First-principles data

Within HSE06@PBE, a sheet of Sn2S3Se (Pm) (2 layers) (remark: doubtful) is found to have an electron affinity of 5.27 eV.
Within DFT-PBE, LiBSTe (Pmm2, orthorhombic) is found to have a density of states within about 0.4 eV of the Fermi level of 0.185 states/eV per atom.
Within r²SCAN+SOC, a (010) film of ZrCaSi<sub>2</sub> (about 8 Å thick (on the ordered crystal's own axes), with La for the outermost Ca) (remark: doubtful) is found to have a density of states at the Fermi level of 0.794 states/eV per atom.
Bi<sub>3</sub>SbSeTe<sub>5</sub> (010) (Cm, monoclinic) (8.6 Å film) was studied in DFT (LDA), where its calculated smallest direct gap equals 0.409 eV.
Within MACE-MPA-0 (machine-learned potential), Si substituting for Al in α-AlF3 (R-3c) (1 in 8) (remark: doubtful) is found to have a substitution energy of 4.61 eV.
Within rev-vdW-DF2, a sheet of Sn<sub>4</sub>SSe<sub>2</sub>Te (Pm, monoclinic) (2 layers) is found to have a mean distance to the nearest neighbour of 2.765 Å, a height between the outermost atoms of 20.16 Å and a mean spacing of the layers of 11.62 Å.
Within DFT-r2SCAN, a sheet of beta-TeO<sub>2</sub> (Pbca, orthorhombic) (1 layer) is found to have a hole mass (harmonic mean over directions) of 0.690 m_e.
GaAlLu<sub>2</sub>B<sub>8</sub> (010) (Amm2, orthorhombic) (9.2 Å film) was studied in DFT-r2SCAN, where its work function equals 4.22 eV.